Calculations on BCuHgS₄Zn [I4̄] with DFT (r2SCAN) (remark: doubtful: the cell and its end members may not have kept one structure) yield a ΔE_mix vs. I4̄ CuHg₂BS₄ and I4̄ CuZn₂BS₄ of -11.99 meV per atom.